[r2SCAN+rVV10] clean Pt(111), Xe atom (bonded to Pt of the surface) of reacted XeF2 (split into Xe (on Pt) and 2 × F (on Pt)), coverage 0.94 × 10¹⁴ cm⁻² (remark: other products may be lower): xenon–platinum bond distance to the surface = 2.99 Å, Δz above the uppermost heavy atom of the adsorbate-free surface = 3.0 Å